DFT results

Task: estimate the r2SCAN result for sodium on the gallium sublattice at a threading edge dislocation with b = 1/3⟨11-20⟩ in GaN (P6₃mc) (Burgers vector 1/3⟨11-20⟩, line along [0001], glide plane (1-100), core structure: 8 ring, one defect per 10.4 Å of line).
Answer: d_min(Na–X) in bulk, X = any neighboring atom, charge state -2 2.20 Å and net charge on the sodium atom from Löwdin population analysis, for the bulk defect with total charge -2 0.80 e